Relaxed structures from a DFT study of the aqueous cleavage of the Si-O bond of Si(GeH3)3-OH (a cluster model of SiGe) by OH⁻; 3 further explicit waters

They can include metastable forms and fragments. Learned potentials proposed many of the starting structures.

The reactants' complex (3 Ge, 17 H, 5 O and 1 Si atoms, charge -1, singlet), relaxed in B3LYP-D4 in a continuum of water:
26
pbc="F F F"
Ge 1.215 -2.496 -0.061
Si 0.121 -0.529 0.789
Ge 1.793 0.74 1.964
Ge -1.466 -1.275 2.436
O -0.58 0.33 -0.391
O -3.235 0.518 -0.423
O 0.086 2.867 -0.72
O -0.13 -0.365 -2.901
O 0.589 2.304 -3.43
H 1.954 -3.28 1.051
H 2.268 -2.148 -1.143
H 0.219 -3.483 -0.72
H 2.91 1.246 1.018
H 2.484 -0.095 3.069
H 1.198 1.993 2.653
H -2.609 -2.108 1.804
H -0.804 -2.165 3.516
H -2.139 -0.095 3.179
H -3.55 -0.183 0.166
H -2.238 0.434 -0.401
H 0.897 3.008 -0.209
H -0.16 1.907 -0.553
H -0.297 -0.137 -1.936
H 0.639 -0.954 -2.886
H 0.374 1.347 -3.363
H 0.463 2.618 -2.506

The products' complex (3 Ge, 17 H, 5 O and 1 Si atoms, charge -1, singlet), relaxed in B3LYP-D4 in a continuum of water:
26
pbc="F F F"
Ge 1.001 -2.02 2.097
Si 0.649 -0.699 0.117
Ge 0.459 -2.245 -1.716
Ge 2.667 0.559 -0.25
O -1.709 3.338 -1.687
O -2.229 0.574 -1.824
O -2.398 -0.311 2.181
O -0.273 2.844 0.681
O -0.646 0.261 0.258
H -0.238 -2.887 2.439
H 1.28 -1.143 3.342
H 2.2 -2.988 1.951
H -0.813 -3.122 -1.609
H 0.394 -1.533 -3.089
H 1.667 -3.212 -1.77
H 3.918 -0.35 -0.318
H 2.621 1.361 -1.574
H 2.919 1.588 0.88
H -1.973 2.401 -1.826
H -3.118 0.314 -1.542
H -1.737 -0.104 1.458
H -2.127 -1.18 2.511
H 0.682 2.997 0.624
H -0.382 1.852 0.552
H -1.17 3.291 -0.866
H -1.643 0.416 -1.02

An intermediate (3 Ge, 17 H, 5 O and 1 Si atoms, charge -1, singlet), relaxed in B3LYP-D4 in a continuum of water:
26
pbc="F F F"
Ge -0.112 0.794 1.818
Si 0.351 0.686 -0.546
Ge 2.615 -0.459 -0.001
Ge 1.555 2.584 -1.421
O 0.051 -0.737 -1.457
O -2.615 -2.664 0.87
O -3.302 -0.038 0.154
O -0.022 -3.119 -0.118
O -1.267 1.277 -1.065
H -0.408 -0.611 2.407
H 1.115 1.321 2.609
H -1.314 1.686 2.241
H 3.672 0.381 0.8
H 2.542 -1.768 0.87
H 3.466 -0.954 -1.225
H 2.654 3.067 -0.441
H 2.298 2.22 -2.735
H 0.694 3.834 -1.761
H -0.792 -0.701 -1.937
H -1.696 -2.828 0.563
H -3.416 0.435 0.992
H -2.569 0.451 -0.308
H 0.054 -2.277 -0.63
H 0.678 -3.049 0.55
H -1.422 2.205 -0.834
H -2.81 -1.737 0.606
